Computed values

compound; system; functional; remark; ⁷¹Ga C_Q [MHz]
non-crystalline Ga2O3; "Ga atom (bonded to 4 O; 3.52 Å from the defect) at an O vacancy (charge +2; the missing O was bonded to 3 Ga; nearest metals Ga at 2.6 Å, Ga at 2.8 Å, Ga at 2.8 Å, Ga at 3.0 Å and Ga at 3.2 Å)"; HSE06 on r2SCAN geometries; "such values missed their lab check; a learned potential made the glass; the sign means little, as η is near 1"; 6.4